DFT results

1. bare a-Al2O3 surface, C atom (in C5H7O2; bonded to O and 2 C; one of 2 alike) of reacted acetylacetone (enol) (split into C5H7O2 (on Al) and H (on O)), surface coverage 0.90 nm⁻²: r2SCAN ΔSCF on r2SCAN+rVV10 geometries (remark: not checked against measurements; one small patch, and a learned potential made the glass; other products may be lower) initial-state part of the C 1s shift (relative to C bonded to O and 2 C in gaseous Hacac, C-O 1.25 Å, C-C 1.43 to 1.50 Å) 1.45 eV
2. bare Ge(100), with buckled dimers (p(2×2)), C atom (bonded to O and 2 Co) of intact adsorbed dicobalt hexacarbonyl tert-butylacetylene, coverage 0.78 per nm²: r2SCAN ΔSCF on r2SCAN+rVV10 geometries (remark: not checked against measurements; partly dissociated, with a bond stretched by over 18%) initial-state part of the C 1s shift (relative to C bonded to O and Co in gaseous CCTBA, a mean over 6 such atoms) 0.09 eV